DFT results

Within r2SCAN shifted to the HSE06 gap, γ-NaBH4 is found to have an absorption threshold for vertical transitions at α = 1 μm⁻¹ of 8.16 eV, a theoretical onset–gap separation (E_onset − E_gap) of 0.31 eV, an absorption threshold for vertical transitions at α = 10 μm⁻¹ of 8.40 eV, an absorption coefficient at 589 nm from direct transitions of 0.00 per μm and a limiting efficiency of a 0.5-micrometre-thick solar cell based on the direct absorption spectrum of 0.0 %.
Within r2SCAN+rVV10 shifted to the HSE06 gap, Pb2MgO2Cl2 (C2/m) is found to have an absorption threshold for vertical transitions at α = 1 μm⁻¹ of 3.77 eV, a theoretical onset–gap separation (E_onset − E_gap) of 0.12 eV, an absorption threshold for vertical transitions at α = 10 μm⁻¹ of 4.77 eV, an absorption coefficient at 589 nm from direct transitions of 0.00 per μm and a limiting efficiency of a 0.5-micrometre-thick solar cell based on the direct absorption spectrum of 0.3 %.
Within r2SCAN shifted to the HSE06 gap, Cs1 F5 K2 Mg1 (Immm, #71) is found to have an absorption threshold for vertical transitions at α = 1 μm⁻¹ of 8.32 eV, a theoretical onset–gap separation (E_onset − E_gap) of 0.11 eV, an absorption threshold for vertical transitions at α = 10 μm⁻¹ of 9.21 eV, an absorption coefficient at 589 nm from direct transitions of 0.00 per μm and a limiting efficiency of a 0.5-micrometre-thick solar cell based on the direct absorption spectrum of 0.0 %.
Within r2SCAN shifted to the HSE06 gap, Au3 Ba1 Cs1 H6 (R3, #146) is found to have an absorption threshold for vertical transitions at α = 1 μm⁻¹ of 3.43 eV, a theoretical onset–gap separation (E_onset − E_gap) of 0.10 eV, an absorption threshold for vertical transitions at α = 10 μm⁻¹ of 3.62 eV, an absorption coefficient at 589 nm from direct transitions of 0.00 per μm and a limiting efficiency of a 0.5-micrometre-thick solar cell based on the direct absorption spectrum of 1.5 %.
Within r2SCAN shifted to the HSE06 gap, ordered Ba1.5Ca0.5GeO3 (P-3m1, #164) is found to have an absorption threshold for vertical transitions at α = 1 μm⁻¹ of 3.11 eV, a theoretical onset–gap separation (E_onset − E_gap) of 0.12 eV, an absorption threshold for vertical transitions at α = 10 μm⁻¹ of 3.34 eV, an absorption coefficient at 589 nm from direct transitions of 0.00 per μm and a limiting efficiency of a 0.5-micrometre-thick solar cell based on the direct absorption spectrum of 3.2 %.
MgTi4(PO4)6 (R-3) was studied in r2SCAN shifted to the HSE06 gap, where its absorption threshold for vertical transitions at α = 1 μm⁻¹ equals 4.58 eV, its theoretical onset–gap separation (E_onset − E_gap) equals 0.23 eV, its absorption threshold for vertical transitions at α = 10 μm⁻¹ equals 4.79 eV, its absorption coefficient at 589 nm from direct transitions equals 0.00 per μm and its limiting efficiency of a 0.5-micrometre-thick solar cell based on the direct absorption spectrum equals 0.0 %.
Within r2SCAN shifted to the HSE06 gap, La3AgSiS7 (P63) is found to have an absorption threshold for vertical transitions at α = 1 μm⁻¹ of 3.28 eV, a theoretical onset–gap separation (E_onset − E_gap) of 0.48 eV, an absorption threshold for vertical transitions at α = 10 μm⁻¹ of 3.70 eV, an absorption coefficient at 589 nm from direct transitions of 0.00 per μm and a limiting efficiency of a 0.5-micrometre-thick solar cell based on the direct absorption spectrum of 2.9 %.
Within r2SCAN shifted to the HSE06 gap, C1 Cs1 O1 (I4/mmm, #139) is found to have an absorption threshold for vertical transitions at α = 1 μm⁻¹ of 4.42 eV, a theoretical onset–gap separation (E_onset − E_gap) of 0.76 eV, an absorption threshold for vertical transitions at α = 10 μm⁻¹ of 4.51 eV, an absorption coefficient at 589 nm from direct transitions of 0.00 per μm and a limiting efficiency of a 0.5-micrometre-thick solar cell based on the direct absorption spectrum of 0.1 %.